DFT results

As$_{4}$Ca$_{2}$Ni$_{3}$Pd [P-4m2], neutral Ca vacancy ($\mathrm{V_{Ca}}$), 30-atom supercell, referenced to the pure elements; HSE (remark: doubtful: it includes the strain energy of another functional's geometry); formation energy 3.8 eV
AgAl$_{4}$Cu$_{3}$Ti$_{4}$ [Amm2], neutral Cu vacancy ($\mathrm{V_{Cu}}$) (site 2 of 2), 36-atom supercell, referenced to the pure elements; GGA-PBEsol; formation energy 1.5 eV
CoFeSi [P-62m], neutral Fe vacancy ($\mathrm{V_{Fe}}$), 27-atom supercell, referenced to the pure elements; GGA-PBEsol; formation energy 1.5 eV
In$_{5}$Sn$_{2}$ [C2/m], neutral interstitial H atom ($\mathrm{H_{i}}$), in the indium-rich limit, using a cell of 28 atoms; PET-OMat-S (machine-learned potential); formation energy 0.7 eV
AsAuTe [P-1], neutral interstitial H atom ($\mathrm{H_{i}}$), 30-atom supercell, referenced to the pure elements; BEEF-vdW (remark: doubtful: it includes the strain energy of another functional's geometry); formation energy 0.8 eV
Mo$_{2}$N$_{4}$TaW [C2], neutral Mo vacancy ($\mathrm{V_{Mo}}$) (site 2 of 2), 24-atom supercell, referenced to the pure elements; PET-OMat-S (machine-learned potential); formation energy -0.7 eV
C$_{5}$Nb$_{2}$Ti$_{3}$ [R-3m], neutral C vacancy ($\mathrm{V_{C}}$) (site 2 of 3), 40-atom supercell, referenced to the pure elements; BEEF-vdW (remark: doubtful: it includes the strain energy of another functional's geometry); formation energy 0.7 eV
VS2N3Br2 [P-1], neutral S-on-N antisite (site 2 of 3), 32-atom cell, from the pure elements; rVV10; formation energy 0.2 eV
Ti8Sn [I4/mmm], neutral C interstitial, 27-atom cell, Sn-rich; r²SCAN; formation energy -2.1 eV
SnGe7C2 [I-4m2], neutral C-on-Ge antisite (site 4 of 4), 50-atom cell, from the pure elements; HSE (remark: doubtful: it includes the strain energy of another functional's geometry); formation energy 0.2 eV
MgSbSn [P1], neutral Sn vacancy ($\mathrm{V_{Sn}}$) (site 2 of 2), 24-atom supercell, referenced to the pure elements; GGA-PBEsol; formation energy 1.5 eV
BeBr$_{3}$Cs [R3m], neutral Cs vacancy ($\mathrm{V_{Cs}}$), 35-atom supercell, referenced to the pure elements; r²SCAN (remark: doubtful: it includes the strain energy of another functional's geometry); formation energy 5.6 eV
CSi$_{3}$Sn [R3m], neutral Si vacancy ($\mathrm{V_{Si}}$) (site 6 of 6), 40-atom supercell, referenced to the pure elements; PET-OMAD-S (machine-learned potential); formation energy -0.8 eV
Li2PdBr6 [P-31m], neutral Li vacancy, 27-atom cell, from the pure elements; r2SCAN+D3(BJ); formation energy 4.5 eV
ordered Ta$_{0.25}$Nb$_{0.75}$Co$_{2}$ [P3m1], neutral Co-on-Nb antisite defect ($\mathrm{Co_{Nb}}$) (next to 12 Co, 3 Nb and 1 Ta), 36-atom supercell, referenced to the pure elements; r2SCAN+rVV10; formation energy 0.2 eV
Mo$_{4}$Nb$_{3}$ [R3m], neutral Mo vacancy ($\mathrm{V_{Mo}}$) (next to 7 Mo and 7 Nb), in the molybdenum-rich limit, using a cell of 28 atoms; AM05 (remark: doubtful: it includes the strain energy of another functional's geometry); formation energy 4.7 eV